Calculated properties

| compound | space group | case | functional | result |
|---|---|---|---|---|
| Ta2O5 | Pmmn | -1.5% biaxial strain in the (100) plane | PW91 | electron band mass 0.39 m0 |
| IrCoSr3O6 | R-3c | - | CHGNet 0.3.0 (machine-learned potential) | V/N 13.9 Å3/atom |